When the (11-22) face of Mn5Ga3 in P63/mcm, #193 is calculated with r²SCAN, the surface energy is 1.41 J/m².